Calculated properties

the reaction MoO(C2H5)Cl2* → MoOCl2* + C2H5* on Mo(110) | harmonic transition-state theory on r2SCAN+rVV10//rev-vdW-DF2 (remark: the same calculation in rev-vdW-DF2 missed its lab check on barriers; the saddle is mainly another motion than the bond's breaking; further bonds break past the saddle) | log10 k_fwd (s⁻¹) at 200 °C 8.4 | log10 k_fwd (s⁻¹) at 300 °C 9.0 | log10 k_fwd (s⁻¹) at 400 °C 9.5 | log10 of the backward rate constant in site⁻¹ s⁻¹ at 300 °C and unit coverages 7.0
elementary step c-(CH(O)CHCHCHCHCH)* → C₆H₆* + O* over Ru(0001) | harmonic transition-state theory on r2SCAN+rVV10//rev-vdW-DF2 (remark: the same calculation in rev-vdW-DF2 missed its lab check on barriers) | log10 k_fwd (s⁻¹) at 200 °C 8.0 | log10 k_fwd (s⁻¹) at 300 °C 8.9 | log10 k_fwd (s⁻¹) at 400 °C 9.6 | log10 of the backward rate constant in site⁻¹ s⁻¹ at 300 °C and unit coverages -5.4
Rh(CH3)Cl2* → RhCl2* + CH3* on Rh(111) | harmonic transition-state theory on optB88-vdW//rev-vdW-DF2 (remark: the same calculation in rev-vdW-DF2 missed its lab check on barriers) | log10 k_fwd (s⁻¹) at 200 °C 9.0 | log10 k_fwd (s⁻¹) at 300 °C 9.5 | log10 k_fwd (s⁻¹) at 400 °C 9.9 | log10 of the backward rate constant in site⁻¹ s⁻¹ at 300 °C and unit coverages 8.7
reaction Ir(EtCp)(cod)* → Ir(cyclo[C(CHCH3)CHCHCHCH])(cod)* + H* on Ir(111) precovered with 5.0 O per nm², 1.61 nm² cell, cod: 1,5-cyclooctadiene | harmonic transition-state theory on rev-vdW-DF2 (remark: this method missed its lab check on clean surfaces' barriers; may be too fast, as any rise to the separated fragments isn't counted) | log10 k_fwd (s⁻¹) at 200 °C 4.5 | log10 k_fwd (s⁻¹) at 300 °C 5.9 | log10 k_fwd (s⁻¹) at 400 °C 7.0
the reaction Al(CH3)2BrCl* → Al(CH3)2Br* + Cl* on Al-terminated Al3Ta(110) | harmonic transition-state theory on rev-vdW-DF2 (remark: this method missed its lab check on barriers; an earlier saddle may be higher) | log10 k_fwd (s⁻¹) at 200 °C 6.9 | log10 k_fwd (s⁻¹) at 300 °C 7.9 | log10 k_fwd (s⁻¹) at 400 °C 8.6 | log10 of the backward rate constant in site⁻¹ s⁻¹ at 300 °C and unit coverages 6.5